DFT results

WC gives K4InI3Br2 (C2/m) (remark: doubtful: it includes the strain energy of another functional's geometry) a mixing energy relative to K4InBr5 and K4InI5 in the I4/m structure of 7.013 meV/atom.